Computed values

Calculations on CO2 (P63/mmc) with LDA (remark: doubtful) yield a directionally averaged hole effective mass (harmonic mean) of 1.249 mₑ.

With LDA, we obtain for pyrite-type NiAs2 (Pa-3) a formation energy from the elements of -0.31 eV/atom.